Calculated properties

crystal  space group  system  method  remark  result
reaction TiCpCl3(g) → 1/4 TiC(s) + 7/2 C(s) + 3/4 TiCl4(g) + 5/4 CH4(g)  -  -  r²SCAN+rVV10//rev-vdW-DF2  this method missed its lab check, putting depositions too far uphill  electronic energy change of the reaction, ΔE -1.51 eV; reaction free energy at 200 °C with each gas at 1 bar -2.09 eV; reaction free energy at 300 °C with each gas at 1 bar -2.19 eV; reaction free energy at 400 °C with each gas at 1 bar -2.29 eV
pristine Mo(110) slab  -  band of the C-H stretch of CH2 bonded to two Mo and N (the lower in wavenumber of 2 such; one mode per cell) at the reacting site after the step NMe2* → MeN=CH2* + H* (earlier: NMe2 is adsorbed alone), simulation cell of 1.1 nm²  PBEsol  the product may have lower forms  avg. bond length (stretching bonds) 1.176 angstrom
SiCl3N(CH3)2(ads) → N(CH3)2(ads) + SiCl3(ads) on mixed-terminated (Co/Si) CoSi2(110)  -  -  harmonic transition-state theory on RPBE//rev-vdW-DF2  DFT didn't follow the whole path  base-10 logarithm of the per-site reverse rate constant in s⁻¹ at 300 °C and unit coverages -0.8; log10 of the probability of reaction per surface impingement from the gas at 300 °C -17.5
amorphous In-Ga-Zn oxide (In:Ga:Zn = 1:3:2)  -  O atom (bonded to 1 In, 1 Ga and 2 Zn; 2.85 Å from the defect) at an O vacancy holding two H (charge +2; as one H on metal and a hydroxyl; the missing O was bonded to 1 Ga and 3 Zn; nearest metals Zn at 1.8 Å, Zn at 1.9 Å, Ga at 2.2 Å, Zn at 2.9 Å and Ga at 3.3 Å)  r2SCAN  not checked against measurements; a learned potential made the glass; without the cell's charged background, about 0.2 eV higher per unit of positive charge; with the core hole its sign may differ  ΔEB(O 1s, initial state) with respect to the pristine-film O average -0.12 eV; O 1s BE shift (initial state only, same atom, defective minus pristine) -0.07 eV
ScF3(s)  Pm-3m  etch reaction ScF3(s) + 3 C2H6(g) → Sc(C2H5)3(g) + 3 HF(g)  rev-vdW-DF2//r²SCAN+rVV10  only r2SCAN+rVV10 has a lab check's verdict  overall reaction energy, normalised to the number of atoms removed 11.13 eV
tetragonal P42/nmc HfO2 co-doped with Y on 3.12% of cation sites and H on 1.56% of anion sites  -  fully relaxed, single Hf31YO63H SQS  r²SCAN+rVV10  this method missed its lab check; functionals disagree widely  εr^S (static, mean) 89.8; smallest principal component of the clamped static dielectric tensor 17.3; intermediate principal component of the static permittivity tensor (clamped) 123.6; largest principal static εr at constant strain 128.5
amorphous InGaZnO_x (In/Ga/Zn molar ratio 3/1/2)  -  In atom (neighbours O at 2.14, 2.17, 2.18, 2.24 and 2.27 Å; H at 1.93 Å; nearest metal Zn at 3.19 Å; 1.93 Å from the defect) at an O vacancy with one H 2.2 Å away (charge 0; as H on metal; the missing O was bonded to 2 In and 1 Ga; the metals nearest to the vacant site are Ga at 1.7 Å, In at 2.0 Å, In at 2.4 Å, Ga at 3.4 Å and Zn at 3.5 Å)  LAK on r²SCAN geometries  not checked against measurements; a learned potential made the glass; the isotropic part lacks core polarization; this form is never the stable one in HSE06  ¹¹⁵In isotropic hyperfine coupling constant 232 MHz; principal value of A(¹¹⁵In) with the smallest magnitude 215 MHz; principal value of A(¹¹⁵In) with the second-largest magnitude 217 MHz; ¹¹⁵In hyperfine interaction along the principal axis of strongest coupling 263 MHz
bare Si(111), with adatoms and rest atoms (2×2)  -  C atom (bonded to 2 H, O and C) of intact adsorbed EtOH, coverage 0.65 per nm²  r²SCAN ΔSCF on r²SCAN+rVV10 geometries  not checked against measurements; the real surface's full reconstruction is left out; less sure, as electrons probably drifted into a level that the hole pulls down  ΔEB C 1s (ref. C bonded to 2 H, O and C in gaseous EtOH) 0.17 eV; final-state (screening) part of the C 1s shift (relative to C bonded to 2 H, O and C in gaseous EtOH) -2.02 eV
cubic BAs  F-43m  As on B's site next to interstitial H, charge 0, C3v symmetry  RPBE at r²SCAN's lattice  -  length of the H–As bond at the defect center in a supercell of 64 lattice sites with single-k-point sampling 1.616 angstrom
amorphous Ga-Zn-O with Ga:Zn = 1:5  -  O atom (neighbours Ga at 1.78 Å (which has 4 O), Ga at 1.79 Å (4 O); 3.28 Å from the defect) at an O vacancy holding one H (charge -1; as H on metal; the missing O was bonded to 2 Ga and 1 Zn; nearest metals Ga at 1.6 Å, Zn at 2.0 Å, Ga at 2.9 Å, Zn at 3.0 Å and Zn at 3.3 Å)  r2SCAN  not checked against measurements; a learned potential made the glass; metals trap two of the electrons, and in HSE06 such forms are almost never as stable as charge +1; without the cell's charged background, about 0.2 eV higher per unit of positive charge; with the core hole its sign may differ  ΔEB(O 1s, initial state) with respect to the pristine-film O average -0.49 eV; O 1s BE shift (initial state only, same atom, defective minus pristine) -0.81 eV
amorphous Ga2O3  -  Ga atom (bonded to 4 O; 3.06 Å from the defect) at an O vacancy (charge +2; the missing O was bonded to 4 Ga; nearest metals Ga at 2.0 Å, Ga at 2.1 Å, Ga at 2.5 Å, Ga at 2.7 Å and Ga at 3.1 Å)  HSE06 on r²SCAN geometries  such values missed their lab check; a learned potential made the glass  ⁷¹Ga QCC (C_Q) 8.7 MHz
strontium- and titanium-codoped wurtzite AlN, with 8.33% and 8.33% of cation sites occupied, respectively  -  zero stress, single Al40Sr4Ti4N48 SQS, lowest-energy unconstrained switching path found, 48 f.u. reversed  r2SCAN  not checked against measurements  polarisation switching barrier 72.0 meV per formula unit
clean NiSi(010) (Pnma setting, b the shortest axis)  -  O atom (bonded to C, and to Si of the surface) of intact adsorbed HCHO, at a coverage of 0.89/nm²  r²SCAN ΔSCF on r²SCAN+rVV10 geometries  not checked against measurements; the thin slab distorts; the surface is metastable, as it has a lower form  BE(O 1s) + Φ(adsorbate-free surface) − BE(O 1s, O bonded to C in HCHO gas) -3.67 eV; O 1s BE shift, initial-state part (adsorbate-free surface WF added, reference: O bonded to C in gas-phase HCHO) 0.13 eV; O 1s BE shift due to final-state effects, referenced to O bound to C in HCHO vapor (WF of the adsorbate-free surface added to the BE) -3.80 eV
c-diindium trioxide  -  N–Zn defect pair (N_O–Zn_In), charge +1, spin 1/2, on the In site with 6 O at a mean 2.19 Å, about C1 symmetry, nucleus: In with 5 O at 2.12 to 2.24 Å and 1 N at 2.29 Å, 2.29 Å from the atom with the most spin  PBEsol on HSE06 geometries  the sign means little, as η is near 1  quadrupolar coupling constant CQ of ¹¹⁵In -107 MHz
rocksalt magnesium monoxide  -  vanadium-for-Mg substitution, q = +1, S = 2/2, without phonon–carrier scattering, n_def = 1×10²⁰ cm⁻³  r²SCAN + T-matrix and Boltzmann transport  this method missed its lab check on dopants that give free carriers; the defect's scattering is probably a little low; leaves out scattering by the defect's spin or reorientation  κL reduction at room temperature 11 %; thermal resistivity increment ΔW (300 K) 2.2 m K/kW
dissociation of adsorbed N2O into adsorbed NO and N on CH2CHCH2-precovered Ru(0001) (2.9 CH2CHCH2 per nm²)  -  A = 1.02 nm²  RPBE//rev-vdW-DF2  not checked against measurements  reaction energy E_rxn, non-interacting separate adsorbates -1.94 eV
bare C54-phase TiSi2(001)  -  C atom (bonded to 2 Si and 3 Ti of the surface) of reacted CF (split into C (on Si and Ti) and F (on Ti)), at a coverage of 0.64/nm²  PBEsol ΔSCF on r²SCAN+rVV10 geometries  not checked against measurements; the thin slab distorts; the surface is metastable, as it has a lower form; other products may be lower  XPS chemical shift of C 1s vs. C bonded to 4 H in CH4(g) (adsorbate-free surface work function added) -4.05 eV
Pd2Si (dipalladium silicide)  P-62m  Ni in solid solution, chemical potentials bounded by the elemental phases or spontaneous vacancy formation, competing compounds not considered  r2SCAN  not checked against measurements; this route is in doubt  activation energy for interstitial diffusion at equilibrium under Pd-rich conditions, referenced to the most stable site 2.27 eV; activation energy for interstitial diffusion at equilibrium under Si-rich conditions, referenced to the most stable site 2.90 eV
non-crystalline SnO2  -  reaction Sn-O + H2O → Sn-OH + H-O of one molecule with one Sn-O bond, for one 1.97 Å Sn–O bond selected for low product energy, attacked Sn coordinated by 5 O, leaving O by 2 Sn, Sn–O–Sn angle 142°  transition-state theory on r²SCAN+rVV10  not checked against measurements; a learned potential made the glass; other bonds change too; may be several orders of magnitude too high; the search is unsure in glasses with a metal; the attacked bond doesn't fully break; no tunnelling or back reaction  log10 of the reaction rate constant k in s⁻¹ at 25 °C, starting from the molecular precursor state beside the bond 7.1; reaction rate per bond at 25 °C in equilibrium with a gas reservoir at 1 bar (log10 of the value in s⁻¹) 7.1
strontium- and tin-codoped wurtzite GaN, with 16.7% and 16.7% of cation sites occupied, respectively  -  cell relaxed to zero stress, single Ga32Sr8Sn8N48 SQS, all units switched together via the layered hexagonal phase  LDA  the same calculation in r2SCAN+rVV10 missed its lab check; real films switch at far lower fields  theoretical intrinsic coercivity from the steepest slope of the polarization-reversal path, forward 35.1 MV/cm; intrinsic coercive field from the maximum slope of the switching path, backward 32.3 MV/cm
amorphous In-Zn-O with In:Zn = 1:1  -  O atom (bonded to 2 In and 2 Zn at 2.00 to 2.24 Å), undefected host, quenched structure no. 6  LAK on r²SCAN geometries  such values missed their lab check; a learned potential made the glass; the sign means little, as η is near 1  ¹⁷O quadrupole coupling constant (C_Q) -2.12 MHz
amorphous InGaZnO4 with 6.9 OH/nm²  -  band of the Zn-O stretch of O bonded to Ga and Zn (mixed with the Ga-O stretch of O bonded to Ga and Zn; one mode per cell) at the reacting site after the step O-H* + O-ZnEt* → (O)2Zn* + C2H6 (earlier: ZnEt2 binds at O-H and loses Et as C2H6), simulation cell of 1.2 nm²  r²SCAN+rVV10  not checked against measurements; one small patch, and a learned potential made the glass; the product may have lower forms  IR intensity per cell with the field normal to the surface 7.7 km/mol
amorphous In-Ga oxide (In:Ga = 1:5)  -  Ga atom (bonded to 5 O at 1.90 to 2.00 Å), defect-free, quenched sample 5  r²SCAN with semicore states  such values missed their lab check; a learned potential made the glass  ⁷¹Ga QCC (C_Q) -13.9 MHz
OH-terminated α-cristobalite SiO2(101) with 4.9 single Si-OH groups per nm²  -  band of the O-H stretch of OH bonded to Si (one mode per cell) at the reacting site before the step O-SiMe3* + InMe3 → O-InMe2* + SiMe4 (earlier: SiMe3(NMe2) binds at O-H and loses NMe2 as HNMe2), simulation cell of 1.6 nm²  r²SCAN+rVV10  -  avg. bond length (stretching bonds) 0.963 angstrom; longitudinal Cartesian force constant between the bonded atoms 48.9 eV/Å²
non-crystalline TiSi2O6  -  one H2O molecule  transition-state theory on r²SCAN+rVV10  not checked against measurements; a learned potential made the glass; uncertain by an order of magnitude or more; a real film may be far more permeable; in some cells one of the path's saddles is unconfirmed, so the barrier may be too low, or a lower path may be missing  median log10 gas permeability over 5 cells (mol·m⁻¹·s⁻¹·Pa⁻¹, dilute limit, 200 °C) -17.2; median log10 gas permeability over 5 cells (mol·m⁻¹·s⁻¹·Pa⁻¹, dilute limit, 400 °C) -16.8; median log10 gas permeability over 5 cells (mol·m⁻¹·s⁻¹·Pa⁻¹, dilute limit, 900 °C) -16.2
ordered In0.25Al0.75P  P-43m  Mn-for-Al substitution, chemically ordered alloy  r2SCAN  -  unpaired-spin count for q = +1 3; unpaired-spin count for q = 0 4; unpaired-spin count for q = -1 5; local magnetic moment on the Mn atom in charge state +1, within its PAW sphere 3.45 Bohr magnetons; local magnetic moment on the Mn atom in charge state 0, within its PAW sphere 3.82 Bohr magnetons; local magnetic moment on the Mn atom in charge state -1, within its PAW sphere 4.21 Bohr magnetons
MoSi2  I4/mmm  Cl migration by the interstitial mechanism, on the way Cl takes a site of Si and pushes that atom out  r²SCAN+rVV10 on rescaled r²SCAN geometries  not checked against measurements  migration barrier for 3D diffusion without ZPE correction 1.61 eV; migration energy Em for three-dimensional diffusion including r2SCAN ZPE 1.58 eV
NH3-mediated Si–O bond hydrolysis in Si(OSiH3)3–OH (SiO2 cluster model) in water  -  3 additional explicit water molecules, 1 M etchant, associative pathway, not the lowest path found  PBE0-D3(BJ)/SMD//B3LYP-D4  this method missed its lab check  free energy of activation ΔG_act (25 °C, max. rise from reactants or any prior minimum) 67.7 kJ/mol
third transition state in the aqueous cleavage of the Si-O bond of SiF3-OAl(OH)2(H2O) (a cluster model of a silicate of Al) by HF  -  3 further explicit waters, etchant at 1 mol/L, associative path; at this point: Si-O forms  B3LYP-D4/C-PCM  -  interatomic distance r(Si-O) for the bond to the departing group 1.746 angstrom; magnitude of the imaginary frequency ν‡ 86 cm-1; d(Si–O) of the forming bond 3.093 angstrom; bond angle between the attacking and departing groups 73 °
gas-phase insertion reaction of GeH2 with SiF4 giving GeH2FSiF3  -  -  ωB97X-D3(BJ)  -  length of the first reactant's silicon–fluorine bond undergoing reaction 1.57 angstrom; Mayer bond order of the first reactant's reacting silicon–fluorine bond 1.20; q_Hirshfeld(Si) in the first reactant 0.69 e
boundary diffusion of the substitutional-Ti/Rh-site-vacancy pair along the Σ3 (111) symmetric tilt boundary with [1-10] tilt axis in CsCl-type RhAl  -  -  PBEsol  not checked against measurements; not relaxed in its magnetic state  defect segregation energy, E_seg, from the RhAl bulk to the boundary (negative for attraction) -1.85 eV
pristine platinum (111) substrate  -  Cl atom (bonded to 3 Pt of the surface) of reacted HCl (split into Cl (on Pt) and H (on Pt)), at a coverage of 0.94/nm²  PBEsol ΔSCF on r²SCAN+rVV10 geometries  other products may be lower  Cl 2p3/2 core-level binding energy relative to EF (calibrated against one experimental peak) 198.60 eV